Q: What does r2SCAN give for neodymium formate (Nd(HCO2)3) in R3m, rhombohedral (remark: signs depend on the cell's orientation)?
A: The second-harmonic generation coefficient d22 is 2.41 pm/V, the second-harmonic generation coefficient d33 is -0.64 pm/V and the second-harmonic generation coefficient d31 is -0.01 pm/V.

Q: What does r2SCAN give for thulium aluminum borate (TmAl3(BO3)4) in R32, rhombohedral (remark: signs depend on the cell's orientation)?
A: The second-harmonic generation coefficient d11 is -1.69 pm/V.

Q: What does r2SCAN give for MgNbVO6 in P4_2nm, tetragonal (remark: signs depend on the cell's orientation)?
A: The second-harmonic generation coefficient d33 is 20.5 pm/V and the second-harmonic generation coefficient d31 is 16.9 pm/V.

Q: What does r2SCAN give for 3R-zirconium dichloride (remark: signs depend on the cell's orientation)?
A: The second-harmonic generation coefficient d22 is -189 pm/V, the second-harmonic generation coefficient d33 is -3.38 pm/V and the second-harmonic generation coefficient d31 is -2.97 pm/V.

Q: What does r2SCAN give for Li2SO4·H2O in P2_1, monoclinic (remark: signs depend on the cell's orientation)?
A: The second-harmonic generation coefficient d22 is -0.26 pm/V, the second-harmonic generation coefficient d23 is 0.23 pm/V, the second-harmonic generation coefficient d16 is 0.12 pm/V and the second-harmonic generation coefficient d14 is -0.04 pm/V.

Q: What does r2SCAN give for AgAlO2 in R3m (remark: signs depend on the cell's orientation)?
A: The second-harmonic generation coefficient d33 is -27.0 pm/V, the second-harmonic generation coefficient d31 is -12.0 pm/V and the second-harmonic generation coefficient d22 is -1.81 pm/V.

Q: What does r2SCAN give for Sr2C3 in Fdd2, orthorhombic (remark: signs depend on the cell's orientation)?
A: The second-harmonic generation coefficient d32 is -20.8 pm/V, the second-harmonic generation coefficient d33 is -18.8 pm/V and the second-harmonic generation coefficient d31 is -6.22 pm/V.

Task: estimate the r2SCAN result for NH4In(HPO3)2 in P63mc (remark: signs depend on the cell's orientation).
Answer: second-harmonic generation coefficient d33 0.23 pm/V and second-harmonic generation coefficient d31 0.06 pm/V

Task: estimate the r2SCAN result for LiHgPO4 in P-42_1m, tetragonal (remark: signs depend on the cell's orientation).
Answer: second-harmonic generation coefficient d14 -2.40 pm/V

Task: estimate the r2SCAN result for ordered GeSe1.5S0.5 in Cm, monoclinic (remark: signs depend on the cell's orientation).
Answer: second-harmonic generation coefficient d11 -4.62 pm/V, second-harmonic generation coefficient d33 3.41 pm/V, second-harmonic generation coefficient d32 -2.04 pm/V, second-harmonic generation coefficient d13 -0.93 pm/V, second-harmonic generation coefficient d12 0.47 pm/V and second-harmonic generation coefficient d31 -0.16 pm/V

Q: What does r2SCAN give for MgInGaF6 in P312, trigonal (remark: signs depend on the cell's orientation)?
A: The second-harmonic generation coefficient d22 is -0.05 pm/V.

Q: What does r2SCAN give for SrNiTeO6 in P312 (remark: signs depend on the cell's orientation)?
A: The second-harmonic generation coefficient d22 is 13.7 pm/V.